DFT results

2×2 Ga adatom structure of clean GaN(0001), neutral As atom on N's site, surface supercell of 1.05 nm² | r²SCAN+rVV10 | mean distance from As in the second atomic layer to its bonded host neighbours 2.35 angstrom | mean bond length ⟨d(As–host)⟩ for As at a site in the 6th atomic layer 2.25 angstrom
clean Si(001)-2×1 terminated by a monolayer of P, neutral As atom on Si's site, surface supercell of 2.36 nm² | r²SCAN+rVV10 | mean length of the As atom's bonds to the host (in the ninth atomic layer) 2.43 Å